Calculated properties

the reaction SiClF3* → SiF3* + Cl* on Si-terminated tetragonal WSi2(112) precovered with 9.6 F per nm², 1.24 nm² cell by r2SCAN+rVV10//rev-vdW-DF2 (remark: the same calculation in rev-vdW-DF2 missed its lab check on clean surfaces' barriers; the barrier may be too high, as the path starts above the reactants' lowest state; the surface itself rearranges; the layer rearranges into a higher form than its reference, and a lower one may exist; may include a further rebuilding of the surface) → saddle-point energy with respect to the gaseous reactant 1.87 eV, ΔE$_{TS}$ relative to the clean surface (gas-phase reference for both) 1.59 eV